Simulation summary

Formula	Symmetry	Method	Result
CrAu12Zn3	P4/mmm	r2SCAN meta-GGA	V_zz(Cr) -0.03 ×10²¹ V/m²
La2NiPt3Al4	P-4m2, no. 115	r2SCAN meta-GGA	V_zz(La) 6.25 ×10²¹ V/m²; asymmetry parameter η of the La EFG tensor 0.15; size of the La NMR quadrupolar coupling C_Q 31.1 MHz; highest nuclear quadrupole resonance frequency of lanthanum 6.65 MHz; V_zz(Ni) 2.14 ×10²¹ V/m²; asymmetry parameter η of the Ni EFG tensor 0.00
Bi5Ru2O12	C2/m, no. 12	r2SCAN meta-GGA	V_zz(Ru) -1.76 ×10²¹ V/m²; asymmetry parameter η of the Ru EFG tensor 0.41; size of the Ru NMR quadrupolar coupling C_Q 19.5 MHz; highest nuclear quadrupole resonance frequency of ruthenium 5.68 MHz
V2W3Mo2	C2/m	r2SCAN meta-GGA	V_zz(V) -0.79 ×10²¹ V/m²; asymmetry parameter η of the V EFG tensor 0.67; size of the V NMR quadrupolar coupling C_Q 0.998 MHz; highest nuclear quadrupole resonance frequency of vanadium 0.204 MHz; V_zz(Mo) 0.65 ×10²¹ V/m²; asymmetry parameter η of the Mo EFG tensor 0.94
Ag5VO4F2	Amm2, no. 38	r2SCAN meta-GGA	V_zz(V) 1.82 ×10²¹ V/m²; asymmetry parameter η of the V EFG tensor 0.22; size of the V NMR quadrupolar coupling C_Q 2.29 MHz; highest nuclear quadrupole resonance frequency of vanadium 0.489 MHz; V_zz(F) -3.38 ×10²¹ V/m²; asymmetry parameter η of the F EFG tensor 0.61
Cs2ZnSn	Cmcm, no. 63	r2SCAN meta-GGA	V_zz(Cs) -3.21 ×10²¹ V/m²; asymmetry parameter η of the Cs EFG tensor 0.03; size of the Cs NMR quadrupolar coupling C_Q 0.266 MHz; highest nuclear quadrupole resonance frequency of cesium 0.057 MHz; V_zz(Zn) -13.0 ×10²¹ V/m²; asymmetry parameter η of the Zn EFG tensor 0.37
V7W	R-3m	r2SCAN meta-GGA	V_zz(W) -5.03 ×10²¹ V/m²; asymmetry parameter η of the W EFG tensor 0.00
SrNiSn2	Pnma	r2SCAN meta-GGA	V_zz(Sr) 1.06 ×10²¹ V/m²; asymmetry parameter η of the Sr EFG tensor 0.89; size of the Sr NMR quadrupolar coupling C_Q 7.84 MHz; highest nuclear quadrupole resonance frequency of strontium 1.22 MHz; V_zz(Ni) 1.17 ×10²¹ V/m²; asymmetry parameter η of the Ni EFG tensor 0.66
Sr2Au4Zn3Al	P-4m2, no. 115	r2SCAN meta-GGA	V_zz(Sr) -0.78 ×10²¹ V/m²; asymmetry parameter η of the Sr EFG tensor 0.90; size of the Sr NMR quadrupolar coupling C_Q 5.75 MHz; highest nuclear quadrupole resonance frequency of strontium 0.892 MHz; V_zz(Al) -0.12 ×10²¹ V/m²; asymmetry parameter η of the Al EFG tensor 0.00
FrYMnSe3	Cmcm, no. 63	r2SCAN+rVV10	V_zz(Fr) 15.5 ×10²¹ V/m²; asymmetry parameter η of the Fr EFG tensor 0.33; V_zz(Y) 3.19 ×10²¹ V/m²; asymmetry parameter η of the Y EFG tensor 0.44; V_zz(Mn) -3.36 ×10²¹ V/m²; asymmetry parameter η of the Mn EFG tensor 0.25
Ca2LaS3	Immm, no. 71	r2SCAN meta-GGA	V_zz(Ca) 0.36 ×10²¹ V/m²; asymmetry parameter η of the Ca EFG tensor 0.18; size of the Ca NMR quadrupolar coupling C_Q 0.353 MHz; highest nuclear quadrupole resonance frequency of calcium 0.075 MHz; V_zz(La) 1.69 ×10²¹ V/m²; asymmetry parameter η of the La EFG tensor 0.43
Pd5Au2Te	I4/mmm, no. 139	r2SCAN meta-GGA	V_zz(Te) -3.63 ×10²¹ V/m²; asymmetry parameter η of the Te EFG tensor 0.00
Y2MgCBi	P4/mmm, no. 123	r2SCAN meta-GGA	V_zz(C) 1.86 ×10²¹ V/m²; asymmetry parameter η of the C EFG tensor 0.00; V_zz(Bi) -23.6 ×10²¹ V/m²; asymmetry parameter η of the Bi EFG tensor 0.00; size of the Bi NMR quadrupolar coupling C_Q 241 MHz; highest nuclear quadrupole resonance frequency of bismuth 40.1 MHz
MgHf5N6	C2/m, no. 12	r2SCAN meta-GGA	V_zz(Mg) -0.15 ×10²¹ V/m²; asymmetry parameter η of the Mg EFG tensor 0.21; size of the Mg NMR quadrupolar coupling C_Q 0.738 MHz; highest nuclear quadrupole resonance frequency of magnesium 0.220 MHz
Sr3AlP3	Pnma, no. 62	r2SCAN+rVV10	V_zz(Al) -1.24 ×10²¹ V/m²; asymmetry parameter η of the Al EFG tensor 0.36; size of the Al NMR quadrupolar coupling C_Q 4.38 MHz; highest nuclear quadrupole resonance frequency of aluminum 1.28 MHz
Fr2TlBiCl6	P21/c, no. 14	r2SCAN+rVV10	V_zz(Fr) 7.48 ×10²¹ V/m²; asymmetry parameter η of the Fr EFG tensor 0.53; V_zz(Tl) -1.22 ×10²¹ V/m²; asymmetry parameter η of the Tl EFG tensor 0.41; V_zz(Bi) 0.78 ×10²¹ V/m²; asymmetry parameter η of the Bi EFG tensor 0.61